Computed values

Q: What does rigid-ion Morse (force field) give for Li2TiO3 (lithium metatitanate) in C2/m (C2/m ordered phase, 39% dissimilar pairs) (remark: doubtful: it relaxed to a cell whose proportions differ from the given one's by over 8%)?
A: The maximum zone-centre phonon frequency ω_max of the modelled cell is 823.8 cm^-1 and the ΔE relative to the C2/c configuration is 142.9 meV per atom.

Task: estimate the DFT (PBE) result for Sn3GeO8 in P3m1.
Answer: m_h* (harmonic average over directions) 3.295 m₀